bare Ru(0001), reaction [C4H9S]* + AlMe2(OiPr) → Me* + [C4H9S]AlMe(OiPr) (AlMe2(OiPr) = isopropoxodimethylaluminium) at a full inhibitor layer of butanethiol (bound by BuSH → C4H9S* + ½ H2; 5.7 per nm²), 1.57 nm² cell by r2SCAN+rVV10 (remark: not checked against measurements) => net reaction energy with reactants and products at infinite separation 1.69 eV